* LaYAu2 (Amm2): r2SCAN meta-GGA imaginary dielectric function ε2 (interband only) at 3 eV 5.3, imaginary dielectric function ε2 (interband only) at 5 eV 6.9